amorphous SiO2 surface with an OH density of 4.1 nm⁻², reaction MoF6 → MoF5* + F* at a full inhibitor layer of ethanol (bound by EtOH + OH* → C2H5O* + H2O; 3.4 per nm²), in-plane cell area 1.45 nm²; HSE06-D3(BJ)//r2SCAN+rVV10 (remark: not checked against measurements; one patch of a glass that a learned potential made; the slab has a lower form); transition-state energy (relative to the separated reactants): 0.48 eV; activation barrier (from the adsorbed state): 0.89 eV; reaction energy (from the separated reactants to the adsorbed products): -0.04 eV